Calculated properties

Formula & Symmetry & Functional & Result \\
\hline
YRhAu$_2$ & I$\bar{4}$m2 & r2SCAN meta-GGA & V/N 18.3 Å³/atom \\
Na$_6$PdF$_{12}$ & P$\bar{1}$ & HSE06 hybrid DFT & maximum absolute site-projected moment within F spheres 0.48 μ_B \\